At the rSCAN level, cubic Hf1 In1 Ni1 Rh1 (F-43m, no. 216) (remark: doubtful: it includes the strain energy of another functional's geometry) shows a formation energy from the elements of -0.61 eV per atom.

According to MACE-MPA-0 (machine-learned potential), monoclinic ordered Co4Sn0.5Ge0.5 (C2/m, no. 12) has a formation energy from the elements of 0.17 eV per atom.

Experimentally, HfSi (Pnma) has a formation enthalpy of -34 kcal/mol (298 K, listed as formation energy). At the DFT (PBEsol) level, FeB-type HfSi (Pnma) shows a formation energy from the elements of -0.90 eV per atom.

At the PET-OMAD-S (machine-learned potential) level, trigonal C1 Ge3 (P-3m1, no. 164) shows a formation energy from the elements of 0.52 eV per atom.

According to WC, monoclinic Cl1 N3 Pb1 (P2_1/m, no. 11) (remark: doubtful: it includes the strain energy of another functional's geometry) has a formation energy from the elements of -0.09 eV per atom.

At the DFT (PBEsol) level, orthorhombic Ge2 Mo1 Ti1 (Imm2, no. 44) shows a formation energy from the elements of -0.24 eV per atom.

According to DFT (PBEsol), Hf3ZrCN3 (Immm) has a formation energy from the elements of -1.71 eV per atom.

According to optB88-vdW, Ta3MoW4 (Cmmm) (remark: doubtful: it includes the strain energy of another functional's geometry) has a formation energy from the elements of -0.10 eV per atom.

According to N12, monoclinic Ca1 In1 Zn1 (C2/m, no. 12) has a formation energy from the elements of -0.30 eV per atom.

At the PET-OMAD-S (machine-learned potential) level, trigonal Ga4 In2 P3 Sb3 (P3m1, no. 156) shows a formation energy from the elements of -0.17 eV per atom.

According to SevenNet-l3i5 (machine-learned potential), monoclinic Si4 Ta1 Ti3 (Pm, no. 6) has a formation energy from the elements of -0.72 eV per atom.

According to HSE06 hybrid DFT, rhombohedral F6 Lu1 Na3 (R3, no. 146) has a formation energy from the elements of -3.40 eV per atom.

At the PET-OMat-S (machine-learned potential) level, tetragonal Ag2 Al8 Rh1 Ti1 (P422, no. 89) shows a formation energy from the elements of -0.14 eV per atom.

According to DFT (PBEsol), monoclinic Cu4 K1 Nb2 S8 Tl1 (Pm, no. 6) has a formation energy from the elements of -0.75 eV per atom.

According to HSE06 hybrid DFT, orthorhombic P1 Se1 Zr1 (Immm, no. 71) has a formation energy from the elements of -1.31 eV per atom.

At the MACE-MPA-0 (machine-learned potential) level, tetragonal Co1 Si1 Ta4 (I422, no. 97) shows a formation energy from the elements of -0.45 eV per atom.

At the MACE-MPA-0 (machine-learned potential) level, tetragonal Al3 Ru4 Zr1 (P4/mmm, no. 123) shows a formation energy from the elements of -0.65 eV per atom.

According to HSE06 hybrid DFT, monoclinic Ag2 Mg1 S1 Se3 Si1 (Cm, no. 8) has a formation energy from the elements of -0.66 eV per atom.

According to DFT (PBEsol), CSi5 (P3m1) has a formation energy from the elements of 0.27 eV per atom.

According to TM, rhombohedral Ca1 Lu1 S1 Se1 (R3m, no. 160) (remark: doubtful: the cell isn't fully relaxed) has a formation energy from the elements of -1.98 eV per atom.

According to SevenNet-0 (machine-learned potential), triclinic In2 O3 S3 Si2 (P1, no. 1) has a formation energy from the elements of -1.18 eV per atom.

At the DFT (PBEsol) level, trigonal Al1 Bi1 Cs1 H1 (P3m1, no. 156) shows a formation energy from the elements of -0.28 eV per atom.

According to r2SCAN meta-GGA, orthorhombic As2 Cs1 Mg3 P1 Zn1 (Pmm2, no. 25) has a formation energy from the elements of -0.73 eV per atom.

According to MACE-MPA-0+D3(BJ) (machine-learned potential), tetragonal ordered BeCd0.5Hg0.5S2 (I-4, no. 82) has a formation energy from the elements of -0.77 eV per atom.